First-principles data

Calculations on NaZnAs [P-6m2] with HSE06 yield a theoretical energy band gap of 0.78 eV.

Calculations on Pb3SiO8 [Cmmm] with HSE06 yield a theoretical energy band gap of 0.35 eV.

With HSE06, we obtain for Ca3ZnO4 [Cmmm] (uniaxially strained by -2.4% along [001], zero transverse strain) a theoretical energy band gap of 4.77 eV.

With MN12-SX, we obtain for Cd5STe4 [R3m] (uniaxially strained by +1.6% along [1-100], zero transverse strain) a theoretical energy band gap of 1.00 eV.

With PBEsol, we obtain for Cu6Si2N [Fm-3m] a theoretical energy band gap of 0.00 eV.

With HSE06, we obtain for NbRh3Al2 [P4/mmm] (at the lattice parameters of NbRh3Ga2) a theoretical energy band gap of 0.00 eV.

With LDA, we obtain for LaCuSb [P6_3/mmc] a theoretical energy band gap of 0.00 eV.

With HSE03, we obtain for Al4NP3 [Amm2] a theoretical energy band gap of 0.28 eV.